Calculations on *CH₃C(CH)CH₃ → *CH₃C(C)CH₃ + *H over W(110) with rev-vdW-DF2 yield a C-H bond length in the transition state (breaking bond) of 1.68 Å, an imaginary frequency of the transition state (magnitude, rigid slab) of 842 cm^-1, a net Bader charge of the adsorbate at the transition state of -1.06 e and a ZPE correction to E_a,fwd of -0.11 eV. With rev-vdW-DF2, we obtain for *Rh(C₂H₅)(PF₃)₂ → *Rh(C₂H₄)(PF₃)₂ + *H over Rh(111) a C-H bond length in the transition state (breaking bond) of 1.53 Å, an imaginary frequency of the transition state (magnitude, rigid slab) of 922 cm^-1, a net Bader charge of the adsorbate at the transition state of 0.01 e and a ZPE correction to E_a,fwd of -0.15 eV. Calculations on the reaction CH2CH* → CH2C* + H* on Si-terminated IrSi(011) (axes b < a < c) with rev-vdW-DF2 yield a C-H bond length in the transition state (breaking bond) of 1.55 Å, an imaginary frequency of the transition state (magnitude, rigid slab) of 778 cm^-1, a net Bader charge of the adsorbate at the transition state of -0.86 e and a ZPE correction to E_a,fwd of -0.15 eV. With rev-vdW-DF2, we obtain for the reaction cyclo[C(CH2CH3)CH2CH2CHCH]* → EtCpH* + H* on Ir(211) (EtCpH: 1-ethylcyclopentadiene) a C-H bond length in the transition state (breaking bond) of 1.41 Å, an imaginary frequency of the transition state (magnitude, rigid slab) of 616 cm^-1, a net Bader charge of the adsorbate at the transition state of 0.01 e and a ZPE correction to E_a,fwd of -0.11 eV. With rev-vdW-DF2, we obtain for splitting of chemisorbed CH₃O into adsorbed HCHO and a hydrogen adatom on Si-terminated NiSi₂(111) (remark: the barrier may be too low, as DFT didn't follow the whole path) a C-H bond length in the transition state (breaking bond) of 2.14 Å, an imaginary frequency of the transition state (magnitude, rigid slab) of 285 cm^-1, a net Bader charge of the adsorbate at the transition state of -0.97 e and a ZPE correction to E_a,fwd of -0.19 eV. Calculations on the reaction Mo((CH3)3CN)2* + O* → Mo(CH3C(CH2)(CH3)N)((CH3)3CN)* + OH* on Mo(321) with rev-vdW-DF2 yield a C-H bond length in the transition state (breaking bond) of 1.48 Å, a d_TS(H-O), forming bond of 1.27 Å, an imaginary frequency of the transition state (magnitude, rigid slab) of 1450 cm^-1, a net Bader charge of the adsorbate at the transition state of -2.31 e and a ZPE correction to E_a,fwd of -0.15 eV. With rev-vdW-DF2, we obtain for *CH₃C(CH₂)OH → *CH₃C(CH)OH + *H over Ni(111) a C-H bond length in the transition state (breaking bond) of 1.71 Å, an imaginary frequency of the transition state (magnitude, rigid slab) of 806 cm^-1, a net Bader charge of the adsorbate at the transition state of -0.33 e and a ZPE correction to E_a,fwd of -0.12 eV. Calculations on the H-elimination step cyclo[C(CHCH)CHCHCHCHCH]* → cyclo[C(CHC)CHCHCHCHCH]* + H* on an Ru(101̄5) slab with rev-vdW-DF2 yield a C-H bond length in the transition state (breaking bond) of 1.50 Å, an imaginary frequency of the transition state (magnitude, rigid slab) of 709 cm^-1, a net Bader charge of the adsorbate at the transition state of -0.95 e and a ZPE correction to E_a,fwd of -0.15 eV.